DFT results

At the r2SCAN+rVV10 level, Pb3Sn3S2Se4(10-10) surface (space group P-3m1) (7.3 Å thick layer) shows a conduction band minimum below the vacuum level of 4.19 eV.